DFT results

Crystal  System  Method  Remark  Nuclear quadrupole coupling constant C_Q of ¹⁷O [MHz]
InGaZnO4 quenched into the amorphous state at 270 K ps⁻¹  O atom (bonded to 3 In at 2.00 to 2.10 Å), pristine structure from quench run 3  r²SCAN with semicore states  such values missed their lab check; a learned potential made the glass  6.13